According to PBE0-D3(BJ)//ωB97X-D3(BJ), gaseous WCl5(PMe3)⁻ (triplet, anion of: pentachloro(trimethylphosphine)tungsten) (remark: the singlet is spin-contaminated, so the true gap is probably about twice this) has a singlet–triplet electronic energy gap (ES − ET) of 0.31 eV. According to optB88-vdW//r2SCAN+rVV10, the reaction O-H* + MoCl5 → O-MoCl4* + HCl at a full inhibitor layer of aniline (bound by aniline + OH* → C6H6N* + H2O; 2.7 per nm²) on amorphous MoO3 with 4.1 OH per nm² (a model of molybdenum's native oxide) (1.46 nm² cell) (remark: not checked against measurements; one patch of a glass that a learned potential made) has a ΔE_rxn (separated reactants → separated products) of -0.93 eV. According to transition-state theory on r2SCAN+rVV10, the reaction Ta-O + HF → Ta-F + H-O of one molecule with one Ta-O bond in vitreous Ta2O5 (for cleavage of one 2.01 Å bond selected for a low transition-state energy, where the attacked Ta has 5 O neighbors and the departing O has 3 Ta neighbors, with angles of 100° and 141° to the bond at that O) (remark: not checked against measurements; a learned potential made the glass; may be several orders of magnitude too high; the search is unsure in glasses with a metal; the attacked bond doesn't fully break; no tunnelling or back reaction) has a log₁₀ k (k in s⁻¹, from the reactant complex, 25 °C) of 5.9 and a log10 per-bond rate (s⁻¹, equilibrated with 1 bar of gas, 25 °C) of 5.9. According to a collision-limit estimate on CCSD(T)//PBE0-D3(BJ), the gas-phase reaction Ge(NMe2)(OH)3 → Ge(OH)3 + NMe2 (remark: not checked against measurements) has an upper bound on log10(k∞/s⁻¹) at 200 °C of -16.8, an upper bound on log10(k∞/s⁻¹) at 300 °C of -10.5 and an upper bound on log10(k∞/s⁻¹) at 400 °C of -6.0. At the scalar-relativistic r2SCAN level, the Be–Hf pair (neutral atoms, isolated) (putative electronic ground state) shows a highest occupied molecular orbital energy at a separation of 0.15 Å of -4.24 eV, a highest occupied molecular orbital energy at a separation of 0.2 Å of -4.19 eV, a highest occupied molecular orbital energy at a separation of 0.25 Å of -4.26 eV, a highest occupied molecular orbital energy at a separation of 0.3 Å of -4.54 eV, a highest occupied molecular orbital energy at a separation of 0.35 Å of -5.27 eV and a highest occupied molecular orbital energy at a separation of 0.4 Å of -5.40 eV. According to optB88-vdW//rev-vdW-DF2, the dissociation of adsorbed CH3C(CH)CH3 into adsorbed CH3C(C)CH3 and H on W(110) (remark: the same calculation in rev-vdW-DF2 missed its lab check) has an activation energy from the adsorbed reactant of 0.33 eV. At the r2SCAN+rVV10 on rescaled rev-vdW-DF2 geometries level, Zr substituting for one Si atom at a depth of 4.6 Å in Si-terminated NiSi2(111) (remark: the same calculation in rev-vdW-DF2 missed its lab check on pure metals) shows a reaction energy ΔE for host + Zr(s) → Zr-substituted host + Si(s) of 0.43 eV. According to LAK, Hg (space group R-3m) (r2SCAN structure) (remark: the lattice has imaginary phonons at 295 K in one or more functionals) has a ballistic conductance per unit area across the (0001) plane of 0.625 ×10¹⁵ S/m², a ballistic conductance per unit area across the (10-10) plane of 0.501 ×10¹⁵ S/m², a ballistic conductance per unit area across the (11-20) plane of 0.489 ×10¹⁵ S/m² and a ballistic conductance per unit area across the (10-11) plane of 0.531 ×10¹⁵ S/m². According to HSE06, a H interstitial defect neighboring a substitutional Au atom in diamond cubic Si (charge -1, spin 1/2, about C1 symmetry, nucleus: Si with 4 Si at 2.36 to 2.37 Å, 3.81 Å from the atom with the most spin) has a net spin within the atom's Voronoi cell of 0.035 electrons, a net s-electron spin within the atom's projector augmented-wave sphere of 0.003 electrons, a net p-electron spin within the atom's projector augmented-wave sphere of 0.013 electrons and an integrated d spin density inside the atomic PAW sphere of 0.001 electrons. According to r2SCAN, a Ga atom (bonded to 4 O; 3.61 Å from the defect) at an O vacancy (charge 0; the missing O was bonded to 1 In and 2 Ga; nearest metals In at 1.7 Å, Ga at 1.8 Å, Ga at 2.5 Å, Ga at 3.3 Å and In at 3.4 Å) in amorphous In-Ga-O with In:Ga = 2:1 (remark: not checked against measurements; a learned potential made the glass; includes a lasting rearrangement of the glass; with the core hole its sign may differ) has an initial-state Ga 1s core-level binding energy shift relative to the Ga average in the defect-free film of 0.66 eV and a defect-induced initial-state shift in the Ga 1s binding energy of the same atom of 0.17 eV. According to r2SCAN, N-doped SiGe (F-43m, 6.25% of Ge sites substituted, 1.5×10²¹ cm⁻³) (periodically doped ordered alloy, neutral dopants in the 3m-symmetric configuration, cell held at the pristine r2SCAN size and shape, no spin-orbit interaction) (remark: not checked against measurements; another form is close in energy, and other methods may prefer it) has a L-valley energy relative to the conduction band minimum in the undoped host of 0.421 eV. According to ωB97X-D3(BJ), gaseous InH3(NH3) (name: amminetrihydridoindium) has an In Hirshfeld charge of 0.28 e, a Hirshfeld charge on each terminal H atom bonded to the central In of -0.17 e and a net Hirshfeld charge on coordinated NH₃ of 0.25 e. At the optB88-vdW//rev-vdW-DF2 level, the reaction CH3CH(CH3)NH2* → CH3CH(CH3)NH* + H* on Si-terminated CoSi2(111) (remark: not checked against measurements) shows a reaction energy with each species adsorbed separately of -0.27 eV. According to TASK, H_i near the a-Al2O3/a-InGaZnO4 interface (distance to interface 1 = 4.5 Å, in a-InGaZnO4, CN(O) = 1 at q = +1, CN(Ga) = 1 at q = -1) (remark: one site in one model; a metastable level in HSE06; the H stays a proton, with its electrons on the stack's own atoms; the same calculation in HSE06 missed its lab check) has a (0/-1) charge transition level above the VBM of amorphous InGaZnO4 of 1.29 eV. According to PBEsol on r2SCAN geometries, a single Mg impurity atom in low-density glassy SiO2 (q = 0, ensemble mean over amorphous models, lowest-energy site in each) (remark: not checked against measurements; the glass is a bond-switching model) has an E_sol vs. bulk Mg of 0.39 eV and an E_sol (ref. free Mg atom) of -1.33 eV. According to ωB97M-V//ωB97X-D3(BJ), the gas-phase dissociation C4H2⁻ → CHCCC + H⁻ (parent molecule: butadiyne) (remark: not checked against measurements; the ion is at best metastable) has a dissociation energy at 0 K of 4.41 eV. According to RPBE, coherently strained Fe on V(110) (remark: the same calculation in r2SCAN+rVV10 missed its lab check on wetting) has a ΔE per atom for adding monolayer 1 from unstrained bulk metal (< 0 for wetting) of -0.16 eV, a ΔEf (ML 2) per atom vs. unstrained bulk metal of 0.01 eV, a ΔEf (ML 3) per atom vs. unstrained bulk metal of 0.06 eV, an energy per unit area to cover the bare substrate with one monolayer taken from the bulk metal of -0.39 J/m2, a per-atom atomization energy of the first adsorbed monolayer, to free atoms and the bare substrate of 4.43 eV and an energy per film atom to move the first monolayer from on top of the substrate to just below its top layer of 0.12 eV. According to HSE06 on r2SCAN geometries, an In atom (bonded to 5 O; to 6 O without the defect; 2.31 Å from the defect) at an O vacancy (charge +2; the missing O was bonded to 2 In, 1 Ga and 1 Zn; nearest metals Zn at 1.9 Å, Ga at 2.0 Å, In at 2.3 Å, In at 3.1 Å and In at 3.6 Å) in amorphous InGaZnO4 of low density (5.24 g/cm³) (remark: such values missed their lab check, which had only other elements; a learned potential made the glass; includes a lasting rearrangement of the glass) has a ¹¹⁵In NMR quadrupolar coupling parameter C_Q of 301 MHz. According to r2SCAN+rVV10 on rev-vdW-DF2 geometries, an ordered monolayer of the thiol C8H18S (R-SH → RS* + ½ H2, R = octyl) on clean Mo(110) (packing density 3.58 molecules/nm², 1 per supercell) (remark: not checked against measurements) has a monolayer formation energy per molecule from the uncoated substrate and the vapor (negative values favorable) of -3.30 eV and a Φ_bare of 4.76 eV. At the r2SCAN-D4//ωB97X-D3(BJ) level, the gas-phase dissociative electron attachment e⁻ + Al(NMe3) → Al⁻ + NMe3 (remark: not checked against measurements) shows a thermochemical reaction threshold ΔE(0 K) of 0.11 eV. According to B2GP-PLYP-D3(BJ)//ωB97X-D3(BJ), the gas-phase electron-impact dissociative ionization MoHF3 + e⁻ → F⁺ + MoHF2 + 2e⁻ (remark: not checked against measurements) has a thermochemical reaction threshold ΔE(0 K) of 22.57 eV. According to PBEsol on HSE06 geometries, As on Si's site next to F on O's site in α-quartz SiO2 (space group P3221) (charge -1, spin 1/2, about C1 symmetry, nucleus: Si with 4 O at 1.60 to 1.63 Å, 3.0 Å from the atom with the most spin) (remark: this charge is never the stable one) has a net spin within the atom's Voronoi cell of 0.003 electrons. According to ωB97M-V//r2SCAN+rVV10, the reaction H2(g) + CH3* → H* + CH4(g) (exchange with a surface group; the molecule's H atom bonds to the surface group's C atom, and the rest of the molecule stays on the surface) at a surface Ga atom on otherwise unpassivated GaN(10-10) surface (adjacent N-H group, surface supercell of 1.32 nm²) (remark: not checked against measurements) has an activation energy from the adsorbed state of 1.38 eV, a transition state energy with respect to the isolated reactants of 1.19 eV, a backward barrier from the adsorbed products of 1.14 eV and an overall kinetic barrier for reaction and desorption (largest cumulative climb between any state and a later one) of 1.38 eV. At the LAK on r2SCAN geometries level, Si3Ge (P-4m2) with a substitutional Bi concentration of 2.5×10²⁰/cm³ (0.694% of Si lattice sites) (ordered alloy, periodic array of neutral dopants, site beside 2 Si and 2 Ge, at the undoped r2SCAN lattice, site symmetry mm2, no spin-orbit coupling) (remark: not checked against measurements; another form is close in energy, and other methods may prefer it) shows an rms electron–impurity matrix element times supercell volume at momentum transfer 0.38 Å⁻¹, 0.18 eV from the band edge of 110 eV Å³.